Computed values

crystal	symmetry	case	method	remark	formation energy [eV]
Nb2MoAlC2	P3m1	neutral Mo vacancy (3-fold site), 48-atom cell, from the pure elements	r2SCAN+SOC	doubtful: it includes the strain energy of another functional's geometry	1.15
cubic Rb₂LiLuCl₆	Fm3̄m, cubic	neutral Cl vacancy, 40-atom cell, from the pure elements	SevenNet-0 (machine-learned potential)	-	2.63